B₅PAsSb₃ in R3m, (10-10) plane strained biaxially by -1.5% | B3LYP | calculated VBM–CBM gap: 1.65 eV
ordered CaS₀.₅Se₀.₅ in P4/mmm, (001) plane strained biaxially by +0.75% | r2SCAN0 | calculated VBM–CBM gap: 4.22 eV